Simulation summary

Compound, Space group, Method, Theoretical VBM–CBM gap [eV]
Ge4SeTe3, Cm, GW (G₀W₀@r2SCAN), 0.6